A surface O atom (bonded to H and 2 Al, and to Hf of the adsorbate; donating an H bond to O; 1.3 Å below the adsorbate-free surface's top heavy atom) beside intact adsorbed Hf(OtBu)4 on amorphous Al₂O₃ with 7.2 OH groups/nm² (areal coverage of 0.45 per square nanometer) was studied in r²SCAN on r²SCAN+rVV10 geometries (remark: one small patch, and a learned potential made the glass; the surface is metastable, as it has a lower form; partly dissociated, with a bond stretched by over 18%; a bond of the surface opens), where its O Bader charge (ground state) equals -1.50 e and its q_Bader(O) with the core hole (hole charge included) equals -0.93 e. a Si dangling bond (backed by three O) with B in place of the Si near the interface of SiO2 on Si0.75Ge0.25(001) strained to Si (depth in a-SiO₂ = 3.6 Å, relative to interface 2) was studied in HSE06 (remark: one site in one model; shallow levels aren't counted), where its equilibrium defect charge state across the full band gap of Si₀.₇₅Ge₀.₂₅ equals 0.00 e. a near-interface Ga dangling bond with three As back-bonds at HfO₂/GaAs(110) (1.0 Å into the GaAs from interface 2, the lower (110) face of GaAs against HfO2, total charge 0, reaction: Ga• + H2O → Ga-OH + H) was studied in HISS + transition-state theory with a kT/h prefactor (remark: one path at one site in one model; the dangling bond's spin starts on another atom; the released atom ends up bonded, not free; the reactants have a lower arrangement; not checked against measurements), where its common logarithm of the forward rate coefficient in s⁻¹, with zero-point correction, at 125 °C equals 7.7 and its common logarithm of the forward rate coefficient in s⁻¹, with zero-point correction, at 400 °C equals 10.0. A defect pair of an indium substitutional on gallium and a boron substitutional on gallium in GaN (charge 0, C1 symmetry, local vibrational mode: the 4th highest of 7 found about its light atoms, in a phonon gap) was studied in r²SCAN (remark: its lab check passed, but had no case like this; the defect has a further local mode, which wasn't calculated), where its mode frequency (harmonic) equals 523 1/cm. a regular In-O bond near the interface of Al2O3 on cation-terminated In0.5Ga0.5As(001) (0.5 Å into the amorphous Al2O3 from interface 1, the upper cation-terminated (001) face of In0.5Ga0.5As against Al2O3, total charge 0, reaction: In-O + H2O → In-OH + H-O) was studied in r²SCAN + harmonic transition-state theory (remark: one path at one site in one model; the products have a lower arrangement; only H's modes are counted, with one too many at the saddle; no tunnelling; not checked against measurements), where its deuterium kinetic isotope effect (k_H/k_D) for the backward reaction at 125 °C equals 0.8 and its deuterium kinetic isotope effect (k_H/k_D) for the backward reaction at 400 °C equals 0.8. Sc(acac)3 adsorbed on Al/Sc-terminated Al3Sc(111) precovered with 15.3 Al per nm² (2.03 nm² cell, acac: acetylacetonate) was studied in rev-vdW-DF2 (remark: this method missed its lab check on clean surfaces; the surface itself rearranges; an adsorbed state may be short-lived; it binds differently on the clean surface), where its change in adsorption energy relative to the clean surface (positive = weaker binding) equals 0.83 eV. A defect pair of a tin substitutional on silicon and an aluminum substitutional on silicon in α-quartz SiO₂ (spin magnetic moments of 1 and 0 μB in charge states 0 and -1, respectively) was studied in HISS (remark: the pair isn't bound at some charges; such barriers missed their lab check, and real ones can be far lower), where its Marcus hole-capture barrier, q = -1 equals 0.09 eV. An O atom (bonded to 3 In at 2.05 to 2.28 Å) in a-In–Ga–Zn–O with cation ratio In:Ga:Zn = 3:2:1 (non-defective cell, melt-quench realization 5) was studied in r²SCAN (remark: such values missed their lab check; a learned potential made the glass), where its ¹⁷O C_Q equals 4.94 MHz and its electric-field-gradient (EFG) asymmetry η equals 0.60.